Simulation summary

BeZn4S5 [I-4m2], +2.4% biaxial strain in the (001) plane by DFT (PBEsol) (remark: without LO-TO splitting) → top zone-centre optical mode 536 cm⁻¹